Calculations on an added Al atom (bonded to 4 O at 1.74 to 1.81 Å; 2.9 Å into the amorphous HfO2 from the electrode's outer plane) at Al on Hf's site (2.9 Å into the amorphous HfO2 from the electrode's outer plane) in a stack of amorphous HfO2 between Ti3AlC(001) electrodes with LAK ΔSCF on r2SCAN geometries (remark: atoms' shifts narrowly missed their lab check; one small model of the interface; includes a wider rearrangement of the stack; the stack's own moments are left out; the frozen core made Al's shifts 12% off in test molecules) yield an Al 2p core-level shift (CLS) referenced to the mean binding energy within the electrode in the absence of the defect of 3.45 eV.

Calculations on Y on Al's site next to interstitial H in alpha-Al2O3 in R-3c (charge -1, atom: Al with 1 H at 1.59 Å and 6 O at 1.91 to 2.10 Å, 1.6 Å from the defect) with PBEsol ΔSCF on r2SCAN geometries (remark: such values missed their lab check, which had only other elements) yield an Al 2p BE shift vs. pristine crystal of -0.55 eV.